DFT results

SevenNet-0+D3(BJ) (machine-learned potential) run on SrBaHf2O6 [P4/mmm] (remark: without LO-TO splitting) finished: highest Γ-point phonon frequency = 767 cm-1